First-principles data

r²SCAN+rVV10 gives CsTl2BiI6 [R3] a size of the Bi NMR quadrupolar coupling CQ of 14.0 MHz and a highest ν_NQR(Bi) of 2.34 MHz.

DFT-r2SCAN gives CaMgPt [Pnma] a size of the Mg NMR quadrupolar coupling CQ of 1.79 MHz and a highest ν_NQR(Mg) of 0.534 MHz.

r²SCAN+rVV10 gives Rb3Pa3HfSe8 [R-3m] a size of the Hf NMR quadrupolar coupling CQ of 260 MHz and a highest ν_NQR(Hf) of 55.8 MHz.

r²SCAN+rVV10 gives monoclinic CsUTe₂Cl [P2₁/m] a size of the Cl NMR quadrupolar coupling CQ of 6.05 MHz and a highest ν_NQR(Cl) of 3.33 MHz.

r²SCAN+rVV10 gives hexagonal La₃MgAlSe₇ [P6₃] a size of the Mg NMR quadrupolar coupling CQ of 0.197 MHz, a highest ν_NQR(Mg) of 0.059 MHz, a principal component of the electric field gradient at the aluminum site of -0.078 ×10²¹ V/m², an Al-site field-gradient asymmetry parameter of 0.00, a size of the Al NMR quadrupolar coupling CQ of 0.276 MHz and a highest ν_NQR(Al) of 0.083 MHz.

DFT-r2SCAN gives orthorhombic ScPdAl [Pnma] a size of the Pd NMR quadrupolar coupling CQ of 205 MHz, a highest ν_NQR(Pd) of 57.6 MHz, a principal component of the electric field gradient at the aluminum site of 1.53 ×10²¹ V/m², an Al-site field-gradient asymmetry parameter of 0.80, a size of the Al NMR quadrupolar coupling CQ of 5.41 MHz and a highest ν_NQR(Al) of 1.48 MHz.

DFT-r2SCAN predicts that orthorhombic Hf₂ZrCu₄Si₄ [Immm] has a size of the Zr NMR quadrupolar coupling CQ of 11.0 MHz, a highest ν_NQR(Zr) of 3.00 MHz, a principal component of the electric field gradient at the copper site of -1.76 ×10²¹ V/m², a Cu-site field-gradient asymmetry parameter of 0.65, a size of the Cu NMR quadrupolar coupling CQ of 9.37 MHz and a highest ν_NQR(Cu) of 5.00 MHz.

r²SCAN+rVV10 gives C16H26Cl2N2O16 [P-1] a size of the Cl NMR quadrupolar coupling CQ of 1.73 MHz and a highest ν_NQR(Cl) of 0.998 MHz.

DFT-r2SCAN predicts that orthorhombic Li₂AgCuS₂ [Ibam] has a size of the S NMR quadrupolar coupling CQ of 4.27 MHz and a highest ν_NQR(S) of 2.38 MHz.

r²SCAN+rVV10 gives monoclinic Ca₆Bi₂AsP [P2₁/c] a size of the As NMR quadrupolar coupling CQ of 25.5 MHz, a highest ν_NQR(As) of 14.5 MHz, a principal component of the electric field gradient at the phosphorus site of -1.35 ×10²¹ V/m² and a P-site field-gradient asymmetry parameter of 0.91.

r²SCAN+rVV10 gives rhombohedral BaLaS₂ [R3̄m] a size of the La NMR quadrupolar coupling CQ of 13.3 MHz, a highest ν_NQR(La) of 2.86 MHz, a principal component of the electric field gradient at the sulfur site of -0.09 ×10²¹ V/m², a S-site field-gradient asymmetry parameter of 0.00, a size of the S NMR quadrupolar coupling CQ of 0.151 MHz and a highest ν_NQR(S) of 0.076 MHz.

DFT-r2SCAN gives tetragonal Ba₄AuO [I4₁/a] a size of the O NMR quadrupolar coupling CQ of 0.328 MHz and a highest ν_NQR(O) of 0.099 MHz.

DFT-r2SCAN gives hexagonal NiPdGe [P6̄2m] a size of the Pd NMR quadrupolar coupling CQ of 47.7 MHz and a highest ν_NQR(Pd) of 13.0 MHz.

DFT-r2SCAN predicts that Ti6InAl [P-6m2] has a size of the Al NMR quadrupolar coupling CQ of 0.391 MHz and a highest ν_NQR(Al) of 0.117 MHz.

DFT-r2SCAN predicts that monoclinic Sc₈CoCu₂ [C2/m] has a size of the Cu NMR quadrupolar coupling CQ of 21.6 MHz and a highest ν_NQR(Cu) of 11.1 MHz.

DFT-r2SCAN predicts that Sc2Ir2Zn [Immm] has a size of the Zn NMR quadrupolar coupling CQ of 34.4 MHz and a highest ν_NQR(Zn) of 9.82 MHz.

DFT-r2SCAN predicts that trigonal LiSrInF₆ [P312] has a size of the Sr NMR quadrupolar coupling CQ of 21.1 MHz, a highest ν_NQR(Sr) of 3.51 MHz, a principal component of the electric field gradient at the indium site of 2.42 ×10²¹ V/m², an In-site field-gradient asymmetry parameter of 0.00, a size of the In NMR quadrupolar coupling CQ of 45.2 MHz and a highest ν_NQR(In) of 7.53 MHz.

DFT-r2SCAN predicts that tetragonal LaTaNbRu₂ [I4̄m2] has a size of the Ta NMR quadrupolar coupling CQ of 2050 MHz, a highest ν_NQR(Ta) of 439 MHz, a principal component of the electric field gradient at the niobium site of 10.5 ×10²¹ V/m², a Nb-site field-gradient asymmetry parameter of 0.00, a size of the Nb NMR quadrupolar coupling CQ of 81.3 MHz and a highest ν_NQR(Nb) of 13.5 MHz.

r²SCAN+rVV10 predicts that Cs2HgBiH [P21/m] has a size of the H NMR quadrupolar coupling CQ of 0.034 MHz and a highest ν_NQR(H) of 0.026 MHz.

DFT-r2SCAN predicts that tetragonal Ta₄CoGe [P4/mcc] has a size of the Co NMR quadrupolar coupling CQ of 50.7 MHz, a highest ν_NQR(Co) of 10.9 MHz, a principal component of the electric field gradient at the germanium site of 10.8 ×10²¹ V/m², a Ge-site field-gradient asymmetry parameter of 0.00, a size of the Ge NMR quadrupolar coupling CQ of 51.1 MHz and a highest ν_NQR(Ge) of 8.52 MHz.

DFT-r2SCAN gives Au4ZnIn [Imma] a size of the In NMR quadrupolar coupling CQ of 158 MHz and a highest ν_NQR(In) of 26.1 MHz.

r²SCAN+rVV10 predicts that tetragonal CsAuI₂Cl [I4/mmm] has a size of the I NMR quadrupolar coupling CQ of 1373 MHz, a highest ν_NQR(I) of 412 MHz, a principal component of the electric field gradient at the chlorine site of 20.4 ×10²¹ V/m², a Cl-site field-gradient asymmetry parameter of 0.00, a size of the Cl NMR quadrupolar coupling CQ of 40.4 MHz and a highest ν_NQR(Cl) of 20.2 MHz.

DFT-r2SCAN predicts that tetragonal Li₇AsN₄ [P4₂/nmc] has a size of the N NMR quadrupolar coupling CQ of 3.05 MHz and a highest ν_NQR(N) of 2.50 MHz.

r²SCAN+rVV10 gives triclinic (C₄H₁₀O₂N)Cl·H₂O [P1] a size of the Cl NMR quadrupolar coupling CQ of 5.47 MHz and a highest ν_NQR(Cl) of 2.90 MHz.